Computed values

Calculations on Y4MgS2 in Cmcm, No. 63 with r2SCAN+rVV10 yield a volume of 25 Å³ per atom.

With r2SCAN, we obtain for TaVSi4 in P2, No. 3 an elastic constant (C44) of 143 GPa, an elastic constant (C55) of 161 GPa, an elastic constant (C66) of 147 GPa, an elastic constant (C15) of -3.7 GPa, an elastic constant (C25) of 2.2 GPa and an elastic constant (C35) of -1.3 GPa.

With r2SCAN+U, we obtain for CsBaFe3F12 in C2/c, No. 15 a formation energy of -3.0 eV per atom.

Calculations on La2Y6Sc in P-6m2, No. 187 with r2SCAN yield a resistivity times mean free path along worst axis of 173 ×10⁻¹⁶ Ω m² and a spin polarisation of current of 1 %.

With r2SCAN+rVV10, we obtain for Ag2MgSnTe4 in I-42m, No. 121 a field gradient Vzz (Ag) of -1.66 ×10²¹ V/m², a field gradient's asymmetry (Ag) of 0.00, a field gradient Vzz (Mg) of 0.34 ×10²¹ V/m², a field gradient's asymmetry (Mg) of 0.00, a quadrupole coupling size (Mg) of 1.62 MHz and a highest NQR line (Mg) of 0.485 MHz.

Calculations on Pb2CoTeO6 in P-1 with r2SCAN+U yield an elastic constant (C45) of -0.2 GPa, an elastic constant (C46) of -8.4 GPa and an elastic constant (C56) of 14.1 GPa.

With r2SCAN, we obtain for Mn4ZnSnC2 in P-6m2, No. 187 a field gradient Vzz (C) of 0.47 ×10²¹ V/m² and a field gradient's asymmetry (C) of 0.00.

Calculations on Tl2Mn2ZrSe4 in C2/m, No. 12 with r2SCAN yield a formation energy of -0.9 eV per atom.

With r2SCAN+rVV10, we obtain for Ba2PtGa in R3m (remark: metallic, and in good metals electrons carry most of the heat) a bulk over shear modulus of 3.24, a longitudinal sound speed of 1.96 km/s, a transverse sound speed of 0.91 km/s, a mean sound speed of 1.03 km/s, a Debye temperature of 92 K and a minimum lattice thermal conductivity of 0.19 W/(m K).

With r2SCAN, we obtain for MgTiPt4Zn2 in P4/mmm, No. 123 a reflectance (450 nm) of 54 %, a reflectance (550 nm) of 49 %, a reflectance (633 nm) of 51 % and a reflectance (650 nm) of 51 %.

With r2SCAN, we obtain for YPd8Al4 in I4/mmm, No. 139 a volume of 16 Å³ per atom.

Calculations on Li3YU2Te6 in C2/m, No. 12 with HSE06 yield a calculated band gap of 0.9 eV.

Calculations on ScAu6Zn6 in Immm, No. 71 with r2SCAN yield a bulk modulus of 112 GPa.

Calculations on Tl2CeAcSe4 in P2/m, No. 10 with r2SCAN+rVV10 yield an electron density of states mass of 8.4 m_e, an effective density of conduction states at 300 K of 6.2e+20 per cm³, a distance to the next conduction band of its spin of 0.00 eV, a distance to the conduction bottom of the other spin of 0.46 eV, a hole density of states mass of 17 m_e and an effective density of valence states at 300 K of 1.7e+21 per cm³.

Calculations on LaMnIrGe2 in I-4m2, No. 119 with r2SCAN yield a resistivity times mean free path along worst axis of 35.4 ×10⁻¹⁶ Ω m².

Calculations on ThRu4P12 in Im-3, No. 204 with r2SCAN yield a bulk over shear modulus of 1.39, a longitudinal sound speed of 7.40 km/s, a transverse sound speed of 4.48 km/s, a mean sound speed of 4.96 km/s, a Debye temperature of 592 K and a minimum lattice thermal conductivity of 1.5 W/(m K).

With r2SCAN, we obtain for Rh2SnBi in Pmc2_1, No. 26 a permittivity at 633 nm (ε1) of 1.2 and a permittivity at 633 nm (ε2) of 21.

With r2SCAN, we obtain for SrAg2F6 in Cmcm, No. 63 an elastic constant (C44) of 7.2 GPa, an elastic constant (C55) of 6.0 GPa and an elastic constant (C66) of 16.1 GPa.

With r2SCAN, we obtain for Na6Sr3P4S16 in R3m, No. 160 a quadrupole coupling size (Sr) of 41.0 MHz and a highest NQR line (Sr) of 6.55 MHz.

With r2SCAN+U, we obtain for Sr2CrAmO6 in P2_1/c, No. 14 a hole mass (along b) of 6.2 m_e, a hole mass (at 24° from the normal to the bc plane) of 7.0 m_e and a hole mass (at 5° from [10−1]) of 7.5 m_e.

Calculations on orthorhombic cobalt ditelluride with r2SCAN yield a field gradient Vzz (Co) of -1.85 ×10²¹ V/m², a field gradient's asymmetry (Co) of 0.97, a quadrupole coupling size (Co) of 18.7 MHz, a highest NQR line (Co) of 3.61 MHz, a field gradient Vzz (Te) of 36.1 ×10²¹ V/m² and a field gradient's asymmetry (Te) of 0.43.

Calculations on CdNi2F6 in P4_2/mnm, No. 136 with r2SCAN+U yield a field gradient Vzz (Cd) of 5.15 ×10²¹ V/m², a field gradient's asymmetry (Cd) of 0.06, a field gradient Vzz (Ni) of -0.72 ×10²¹ V/m², a field gradient's asymmetry (Ni) of 0.32, a quadrupole coupling size (Ni) of 2.83 MHz and a highest NQR line (Ni) of 1.44 MHz.

With r2SCAN, we obtain for EuMnNH2 in P4/mmm, No. 123 a magnetic moment of 0.0 μB per atom.

Calculations on C8H6ClN3O2S4 in P-1, No. 2 with r2SCAN+rVV10 yield an electron mass (at 2° from b) of 1.9 m_e and an electron mass (at 9° from a) of 34 m_e.